Calculated properties

formula  symmetry  case  functional  remark  surface energy [J/m²]
barium orthotellurate  I4/m  (001) slab  r2SCAN meta-GGA  -  0.91
Sr₇LaPt₂  C2  (010) slab  r2SCAN meta-GGA  -  0.36
scheelite-type LuVO4  I41/a  (001) surface  r2SCAN meta-GGA  -  0.86
ScCuSi₂As₄  I4̄  (001) slab  r2SCAN meta-GGA  may be polar  0.81
Ba₂LaGaSe₅  Ima2  (010) slab  r2SCAN meta-GGA  -  0.50
HfTaAs₂  P6̄m2  (112̄1) slab  r2SCAN+rVV10  -  2.02
Tl2LaBr5  Pnma  (211) surface  r2SCAN+rVV10  -  0.33
In₃Ga₃As₂P₄  I4̄2d  (106) slab  r2SCAN meta-GGA  -  0.72
CsAgCdTeSe  Pnma  (100) slab  r2SCAN+rVV10  -  0.38
SrPd₂Ge  R3̄m  (101̄4) slab  r2SCAN meta-GGA  -  0.86
CoZn3  P63/mmc  (0001) surface  r2SCAN meta-GGA  -  1.09
BiTaO4  Pnna  (010) surface  r2SCAN meta-GGA  may be polar  1.56